Simulation summary

HSE06@PBE run on GeSnO4(001) surface (P2_1/c, #14), 10.3 Å thick film finished: conduction band minimum below the vacuum level = 5.94 eV